formula, space group, theory, result
tetragonal Mg3 Sn5, "P4/mmm, No. 123", DFT-r2SCAN, mean net atomic charge of Mg from Bader analysis 1.46 e; mean net atomic charge of Sn from Bader analysis -0.88 e
tetragonal N1 Sc2 Sn1 Ti1, "P4/mmm, No. 123", DFT-r2SCAN, mean net atomic charge of Sc from Bader analysis 1.47 e; mean net atomic charge of Ti from Bader analysis 1.12 e; mean net atomic charge of Sn from Bader analysis -2.02 e; mean net atomic charge of N from Bader analysis -2.04 e